Calculated properties

Task: estimate the B3LYP-D4/C-PCM result for the fourth transition state in the aqueous cleavage of the Ge-O bond of Ge(OH)2F-OGe(OH)3 (a cluster model of GeO2) by HF2⁻ (3 further explicit waters, etchant at 1 mol/L, associative path; at this point: Ge-O breaks).
Answer: Ge-O distance (bond to the leaving group) 2.844 Å and magnitude of the imaginary frequency 47 cm-1

Q: What does B3LYP-D4/C-PCM give for the second saddle point along the reaction coordinate for Ge–O cleavage by HF<sub>2</sub>⁻ in water (GeO<sub>2</sub> modeled as a GeCl<sub>3</sub>-OGeH<sub>3</sub> cluster) (3 further explicit waters, etchant at 1 mol/L, associative path; at this point: Ge-O forms and H transfer)?
A: The Ge-O distance (bond to the leaving group) is 1.800 Å, the magnitude of the imaginary frequency is 76 cm-1, the Ge-O distance (forming bond) is 2.989 Å and the angle between the forming bond and the bond to the leaving group is 74 degrees.

Q: What does B3LYP-D4/C-PCM give for the first intermediate in the aqueous cleavage of the Ge-O bond of GeH2(SiH3)-OH (a cluster model of SiGe) by F⁻ (3 further explicit waters, etchant at 1 mol/L, associative path; at this point: adduct)?
A: The Ge-O distance (bond to the leaving group) is 1.948 Å, the Ge-F distance (new bond) is 2.203 Å and the angle between the new bond and the bond to the leaving group is 175 degrees.

Task: estimate the B3LYP-D4/C-PCM result for the third transition state in the aqueous cleavage of the Ge-O bond of Ge(OH)2F-OSiH3 (a cluster model of SiGe's oxide) by HCl (3 further explicit waters, etchant at 1 mol/L, its parts already together, associative path; at this point: Ge-O breaks).
Answer: Ge-O distance (bond to the leaving group) 2.480 Å and magnitude of the imaginary frequency 30 cm-1

Task: estimate the B3LYP-D4/C-PCM result for the first transition state in the aqueous cleavage of the Ge-O bond of Ge(OH)3-OSiH3 (a cluster model of SiGe's oxide) by OH⁻ (3 further explicit waters, etchant at 1 mol/L, associative path; at this point: Ge-O forms and H transfer).
Answer: Ge-O distance (bond to the leaving group) 1.817 Å, magnitude of the imaginary frequency 92 cm-1, Ge-O distance (forming bond) 2.365 Å and angle between the forming bond and the bond to the leaving group 174 degrees

Task: estimate the B3LYP-D4/C-PCM result for the fourth transition state in the aqueous cleavage of the Ge-O bond of GeCl3-OGeH3 (a cluster model of GeO2) by OH⁻ (3 further explicit waters, etchant at 1 mol/L, associative path; at this point: Ge-O breaks).
Answer: Ge-O distance (bond to the leaving group) 2.668 Å and magnitude of the imaginary frequency 75 cm-1

Task: estimate the B3LYP-D4/C-PCM result for the GeCl<sub>2</sub>(OH)-OGeH<sub>3</sub> cluster model of GeO<sub>2</sub> at the third transition state of germanium–oxygen bond scission by HF<sub>2</sub>⁻ in water (3 further explicit waters, etchant at 1 mol/L, associative path; at this point: Ge-O breaks).
Answer: Ge-O distance (bond to the leaving group) 2.900 Å and magnitude of the imaginary frequency 47 cm-1

Q: What does ωB97X-D3(BJ) give for gaseous Ge(dmamp)⁻ (triplet, rearranged, anion of: (1-dimethylamino-2-methyl-2-propoxo)germanium)?
A: The Ge-O distance is 1.903 Å and the Ge-N distance is 4.865 Å.